Computed values

Mo5Ge3 (I4/mcm) | r2SCAN | ρ_calc: 9.64 g cm⁻³ | decomposition energy (negative if stable): 47 meV per atom | cohesive energy (E_coh): 5.08 eV/atom | total density of states (TDOS) at E_F: 0.53 per eV per atom
AuCu3-type Pd3Y | PBE | ρ_calc: 9.63 g cm⁻³ | decomposition energy (negative if stable): -163 meV per atom | cohesive energy (E_coh): 4.69 eV/atom | total density of states (TDOS) at E_F: 0.44 per eV per atom
F3NO (Pnma) | r2SCAN+D4 | ρ_calc: 2.15 g cm⁻³ | decomposition energy (negative if stable): -126 meV per atom
As3Bi2K3O12 (C2/c) | r2SCAN | ρ_calc: 5.12 g cm⁻³ | decomposition energy (negative if stable): -25 meV per atom | cohesive energy (E_coh): 4.16 eV/atom